orthorhombic Sn2Si3Ge5 in Imm2 (+3% uniaxial deformation along [010]) was studied in DFT-PBEsol, where its calculated bandgap equals 0.0 eV.
orthorhombic TlGaSeTe in Fmmm was studied in TASK, where its calculated bandgap equals 1.2 eV.
Within DFT-PBEsol, orthorhombic Co5Pd in Amm2 (under biaxial strain of +3% in the (001) plane, other dimensions fixed) is found to have a calculated bandgap of 0.0 eV.
Within DFT-PBEsol, rhombohedral Li4NCl in R-3m (-3% (0001) biaxial strain) is found to have a calculated bandgap of 1.6 eV.